Calculations on LaOSbZn in No. 129 with DFT (PBE) yield a formation energy of -1.74 eV/atom.
Calculations on hcp Y in P63/mmc (at 2 GPa) with DFT (PBE) yield a density of states within about 0.2 eV of the Fermi level of 1.947 states/eV per atom, a mean Fermi velocity of 2.590 10⁵ m/s, a Drude plasma energy (mean over directions) of 4.130 eV, a Drude plasma energy (in the basal plane) of 3.468 eV, a Drude plasma energy (along c) of 5.207 eV and a resistivity times mean free path, ρλ (mean over directions) of 9.861 10⁻¹⁶ Ω m².